First-principles data

[PBEsol ΔSCF on r²SCAN+rVV10 geometries] Ru(0001) surface with a 1/4 ML p(2×2) oxygen adlayer in hcp hollow sites, N atom (bonded to 2 H and N; donating an H bond to O) of intact adsorbed N2H4, coverage 0.99 per nm²: core-level N 1s binding energy (from the Fermi level, calibrated to one measured line) = 399.33 eV
[HSE06 ΔSCF on r²SCAN+rVV10 geometries] amorphous SiO2 with 4.1 OH per nm², N atom (in C6H6N; bonded to H and C, and to Si of the surface) of the adsorbed product of the step OH* + aniline → NHPh* + H2O, coverage 0.69 per nm² (remark: its lab check passed, but had no case like this; one small patch, and a learned potential made the glass; the surface is metastable, as it has a lower form; the product may have lower forms): core-level N 1s binding energy (from the vacuum level of the adsorbate-free surface, calibrated to one measured line) = 404.61 eV
[HSE06 ΔSCF on r²SCAN+rVV10 geometries] bare GaN (10-10) substrate, surface N atom (bonded to 3 Ga, and to Si of the adsorbate; 0.2 Å above the adsorbate-free surface's top heavy atom) beside reacted SiMe3Cl (split into C2H6ClSi (on Ga and N) and CH3 (on Ga)), coverage 1.01 per nm² (remark: its lab check passed, but had no case like this; other products may be lower): core-level N 1s binding energy (from the vacuum level of the adsorbate-free surface, calibrated to one measured line) = 402.48 eV, core-level N 1s binding-energy shift (relative to the substrate's own line) = 0.69 eV
[RPBE ΔSCF on r²SCAN+rVV10 geometries] clean NiSi(010) surface (indexed in Pnma with b as the shortest axis), N atom (in C6H18N3Si; bonded to 2 C and Si; N-C 1.47 to 1.48 Å, N-Si 1.79 Å) of reacted SiH(NMe2)3 (split into C6H18N3Si (on Si) and H (on Ni)), coverage 0.89 per nm² (remark: its lab check passed, but had no case like this; the thin slab distorts; the surface is metastable, as it has a lower form; other products may be lower): core-level N 1s binding energy (from the Fermi level, calibrated to one measured line) = 399.39 eV
[r²SCAN ΔSCF on r²SCAN+rVV10 geometries] NH2- and NH-covered beta-phase Si3N4(0001) (6.0 and 6.0 per nm², respectively), surface N atom (bonded to 2 H and 2 Si; donating 2 H bonds to N; 1.4 Å below the adsorbate-free surface's top heavy atom) beside the adsorbed product of the step N-TaCl4* + NH3 → N-TaCl3(NH2)* + HCl (earlier: TaCl5 binds at N-H and loses Cl as HCl), coverage 0.67 per nm² (remark: its lab check passed, but had no case like this; the product may have lower forms): core-level N 1s binding energy (from the vacuum level of the adsorbate-free surface, calibrated to one measured line) = 402.80 eV, core-level N 1s binding-energy shift (relative to the substrate's own line) = 2.38 eV, initial-state part of the N 1s shift (relative to the substrate's own line) = 1.93 eV, final-state (screening) part of the N 1s shift (relative to the substrate's own line) = 0.45 eV
[r²SCAN ΔSCF on HSE06+D3(BJ) geometries] h-BN on monolayer MoS2, mean line of the regular N atoms inside the h-BN in a stack (remark: one small model of the interface): core-level N 1s binding energy (from the valence band maximum of monolayer MoS2, calibrated to one measured line) = 396.49 eV
[r²SCAN ΔSCF on r²SCAN+rVV10 geometries] bare a-InGaZnO4 surface, N atom (bonded to 2 C and Sn) of intact adsorbed Sn(NMe2)4, coverage 0.86 per nm² (remark: its lab check passed, but had no case like this; one small patch, and a learned potential made the glass): core-level N 1s binding energy (from the vacuum level of the adsorbate-free surface, calibrated to one measured line) = 403.63 eV
[HSE06 ΔSCF on r²SCAN+rVV10 geometries] bare α-Al2O3(0001), N atom (bonded to 2 C and Si, and to Al of the surface; one of 2 alike) of intact adsorbed SiH2(NEt2)2, coverage 0.73 per nm² (remark: its lab check passed, but had no case like this; partly dissociated, with a bond stretched by over 18%): core-level N 1s binding energy (from the vacuum level of the adsorbate-free surface, calibrated to one measured line) = 403.48 eV
[r²SCAN ΔSCF on r²SCAN+rVV10 geometries] clean C54 TiSi2(001) surface, N atom (in C12H29N3Ta; bonded to C and Ta) of reacted Ta(NtBu)(NEt2)3 (split into C12H29N3Ta (on Si and Ti) and C4H10N (on Si and Ti)), coverage 0.64 per nm² (remark: its lab check passed, but had no case like this; the thin slab distorts; the surface is metastable, as it has a lower form; other products may be lower): core-level N 1s binding energy (from the Fermi level, calibrated to one measured line) = 396.55 eV
[PBEsol ΔSCF on r²SCAN+rVV10 geometries] Mo(110) with one threefold-site O atom per two top-layer Mo atoms (2×1 periodicity), N atom (bonded to 3 C, and to Mo of the surface) of intact adsorbed NMe3, coverage 0.89 per nm² (remark: its lab check passed, but had no case like this): core-level N 1s binding energy (from the Fermi level, calibrated to one measured line) = 399.78 eV
[r²SCAN ΔSCF on r²SCAN+rVV10 geometries] Si(111), with one H on each top Si atom, N atom (in C9H24HfN3; bonded to 2 C and Hf; one of 3 alike) of the adsorbed product of the step Si-H* + Hf(NEtMe)4 → Si-Hf(NEtMe)3* + HNEtMe, coverage 0.87 per nm² (remark: its lab check passed, but had no case like this; the product may have lower forms): core-level N 1s binding energy (from the vacuum level of the adsorbate-free surface, calibrated to one measured line) = 402.97 eV
[r²SCAN ΔSCF on HSE06 geometries] nitrided SiO2 on Si(001), N atom (bonded to 3 Si at 1.73 to 1.76 Å; 3.7 Å from the defect's centre; 0.3 Å into the amorphous SiO2 from the interface) at a regular Si-Si bond with added 2 F (charge 0; 1.3 Å into the Si from the interface) in a stack (remark: atoms' shifts narrowly missed their lab check; one small model of the interface): core-level N 1s binding energy (from the valence band maximum of Si, calibrated to one measured line) = 397.51 eV
[r²SCAN ΔSCF on HSE06 geometries] nitrided SiO2 on Si0.75Ge0.25(110) strained to Si, N atom (bonded to 3 Si at 1.73 to 1.74 Å; 2.7 Å into the amorphous SiO2 from the interface) in a stack (remark: atoms' shifts narrowly missed their lab check; one small model of the interface): core-level N 1s binding energy (from the valence band maximum of Si0.75Ge0.25, calibrated to one measured line) = 398.09 eV
[PBEsol ΔSCF on r²SCAN+rVV10 geometries] uncovered (111) face of aluminum, N atom (bonded to 2 H and C, and to Al of the surface) of intact adsorbed aniline, coverage 0.91 per nm² (remark: its lab check passed, but had no case like this): core-level N 1s binding energy (from the Fermi level, calibrated to one measured line) = 400.79 eV
[PBEsol ΔSCF on HSE06 geometries] Al2O3 on Al0.25Ga0.75N(0001), mean line of the regular N atoms inside the Al0.25Ga0.75N in a stack (remark: one small model of the interface; the glass has partly ordered): core-level N 1s binding energy (from the valence band maximum of Al0.25Ga0.75N, calibrated to one measured line) = 395.94 eV
[PBEsol ΔSCF on r²SCAN+rVV10 geometries] bare TiN (100) substrate, N atom (bonded to 3 Si, and to Ti of the surface) of intact adsorbed trisilylamine, coverage 0.86 per nm² (remark: its lab check passed, but had no case like this; at best metastable, as a reacted form is lower): core-level N 1s binding energy (from the Fermi level, calibrated to one measured line) = 399.08 eV, core-level N 1s binding-energy shift (relative to the substrate's own line) = 1.65 eV